First-principles data

InGa₂Al₃P₆ [No. 156]
functional: GGA-PBEsol
theoretical smallest valence-to-conduction band gap at the same k-point: 1.095 eV

RbPbBi [No. 186]
functional: r2SCAN+D3(BJ)
volume: 41.6 Å³/atom

Pb₄MgS₅ [No. 79]
functional: PET-OMAD-S (machine-learned potential)
stiffness matrix element C44: 13.36 GPa
Hill-averaged Poisson ratio: 0.287
longitudinal sound velocity vl (polycrystalline): 3.463 km/s
speed of sound (shear waves, polycrystal): 1.893 km/s
ΘD (elastic): 217.1 K

GdCuGe [No. 194]
functional: GGA-PBEsol
theoretical bandgap: 0.00 eV

ordered Cd₀.₈Zn₀.₂S₀.₂Te₀.₈ [No. 160]
functional: HSE
electron effective mass m*: 0.13 m_e

CaSnS₃ [No. 221], 12 GPa
functional: DFT-LDA
Hill-averaged Poisson ratio: 0.357
longitudinal sound velocity vl (polycrystalline): 6.532 km/s
speed of sound (shear waves, polycrystal): 3.083 km/s
ΘD (elastic): 375.1 K

Ti₂CSn [No. 40]
functional: GGA-PBEsol
volume: 18.1 Å³/atom

Ru₃IrCo₃ [No. 160]
functional: GGA-PBEsol
E_f: 0.16 eV atom⁻¹

ordered MgZr₀.₅Ti₀.₅N₂ [No. 10]
functional: AM05
remark: doubtful: it includes the strain energy of another functional's geometry
E_f: -1.55 eV atom⁻¹

pre-perovskite PbTiO₃, -3.6% uniaxial deformation along [001], cell otherwise fixed
functional: r²SCAN
strain energy: 14.35 meV per atom
uniaxial stress σ (positive in tension): -8.574 GPa

BaAuP [No. 187]
functional: PET-OMat-S (machine-learned potential)
lowest zone-center optical phonon frequency (negative if imaginary): 40.51 cm⁻¹

ErPdAs [F-43m]
functional: GGA-PBEsol
remark: without LO-TO splitting
top zone-centre optical mode: 154 cm⁻¹

anatase-type SnO₂
functional: r2SCAN+SOC
remark: doubtful
hole effective mass (harmonic mean over directions): 2.905 m_e

V₅W₂ [No. 166]
functional: HSE
D(E) averaged from about 0.2 eV below to about 0.2 eV above EF: 0.857 states/eV per atom

HfTiNbSn [P4mm], +1.6% biaxial strain in the (001) plane
functional: r2SCAN+SOC
D(E) averaged from about 0.2 eV below to about 0.2 eV above EF: 0.661 states/eV per atom
avg. Fermi velocity vF: 3.696 10⁵ m/s
strain energy: 6.113 meV per atom
half-trace of the in-plane stress tensor (compression negative): 3.078 GPa

ordered RhPdSb₀.₅As₀.₅ [No. 99], +1% uniaxial strain parallel to [110]
functional: HSE
D(E) averaged from about 0.2 eV below to about 0.2 eV above EF: 0.124 states/eV per atom